First-principles data

Q: What does HSE06@PBE give for MgGeNP (space group P3m1)?
A: The computed smallest valence-to-conduction band gap at the same k-point is 2.759 eV.

Task: estimate the PET-OMat-S (machine-learned potential) result for Co2IrSi6 (space group Immm).
Answer: volume 14 Å³ per atom

Q: What does AM05 give for Sn2SrCaSe6 (space group Imm2)?
A: The E_f is -0.9 eV/atom.

Q: What does r²SCAN give for Zn2SiO4 (space group I-42d)?
A: The total energy with respect to the Pbam structure is -158.6 meV atom⁻¹.

Task: estimate the PBE result for strontium (space group Im-3m) (remark: doubtful).
Answer: intraband plasma frequency ωp (isotropic average) 2.471 eV

Q: What does PBE give for an ultrathin sheet of SnPbNF (biaxially strained in plane by -1.2%)?
A: The computed band gap is 0.2 eV.

Task: estimate the PBE result for Ni2GeSi (space group P21/m).
Answer: a 5.293 Å, b-axis lattice constant 3.407 Å, lattice parameter c 5.765 Å, mass per unit volume 6.967 g/cm^3, nearest-neighbor distance averaged over all atoms 2.317 Å and β angle of the conventional unit cell 90.02 deg

Task: estimate the PBEsol+D3 result for In3GaAs2Bi2 (space group P-4m2) (remark: doubtful).
Answer: C44 27.82 GPa, Poisson's ratio (Hill) 0.347, longitudinal sound speed in the polycrystalline material 3.292 km/s, vt (polycrystal) 1.595 km/s and Debye temperature (elastic) 169.3 K

Task: estimate the HSE03 result for an ultrathin sheet of BiSbSe3 (biaxially strained in plane by +2.4%).
Answer: computed band gap 0.8 eV

Task: estimate the AM05 result for Pt3Pd (space group Cmmm) (+1% uniaxial strain along [100], other dimensions held).
Answer: density of states N(E) averaged over approximately EF ± 0.2 eV 1.839 states/eV per atom

Task: estimate the PBE result for an ultrathin sheet of MoWS2Se2.
Answer: a 3.253 Å, b-axis lattice constant 5.622 Å, nearest-neighbor distance averaged over all atoms 2.456 Å and thickness between the outermost atoms 3.454 Å

Q: What does HSEsol give for ZnGeO3 (space group C2/m)?
A: The computed band gap is 3.0 eV.

Q: What does r²SCAN give for Hf2TiVO8 (space group Cm) (-2% biaxial strain in the (100) plane)?
A: The maximum first-shell V–neighbour separation r_max is 2.174 Å and the (100) out-of-plane strain is 1.838 %.

Task: estimate the PBE0@PBE result for PdBr2 (space group C2/c) (+1.2% shear strain between [001] and [010]).
Answer: computed band gap 2.4 eV

Q: What does r²SCAN give for B1 hafnium(IV) carbide?
A: The volume is 12 Å³ per atom.

Task: estimate the SevenNet-l3i5 (machine-learned potential) result for Sb4PO4Cl (space group C2/m).
Answer: volume 18 Å³ per atom